Computed values

polar orthorhombic (Pca21) HfO2 with Al on 12.5% of the cation sites and compensating vacancies on 3.12% of the O sites, unstressed, one Hf28Al4O62 special quasi-random structure, single-domain, long axis labelled 1, positive 3 along the polarization relative to the fluorite parent phase by r²SCAN+rVV10 (remark: a more distorted form of the stress-free polar phase is lower) -> clamped-ion piezoelectric constant e33 0.48 C/m², internal-strain part of the piezoelectric constant e33 -2.92 C/m², clamped-ion elastic constant C33 450 GPa
polar orthorhombic (Pca21) HfO2 with Ce on 12.5% of the cation sites, (001) film, 0% biaxial strain, Hf28Ce4O64 SQS cell, single domain, axis 1 = long axis, axis 3 ∥ P (fluorite reference) by r²SCAN+rVV10 -> clamped-ion piezoelectric constant e33 0.62 C/m², internal-strain part of the piezoelectric constant e33 -2.18 C/m², clamped-ion elastic constant C33 436 GPa
wurtzite polymorph of AlN with As substituting for 4.17 of every 100 anions, no external stress, supercell composition Al48N46As2, one polar domain by r²SCAN+rVV10 -> clamped-ion piezoelectric constant e33 -0.44 C/m², internal-strain part of the piezoelectric constant e33 1.87 C/m², clamped-ion elastic constant C33 457 GPa
polar orthorhombic ZrO2 (space group Pca2₁), film orientation (011), biaxial strain +3%, domain state: single, tensor axes: 1 = long axis, 3 = P direction from the fluorite reference by r²SCAN+rVV10 -> clamped-ion piezoelectric constant e33 0.62 C/m², internal-strain part of the piezoelectric constant e33 -2.76 C/m², clamped-ion elastic constant C33 397 GPa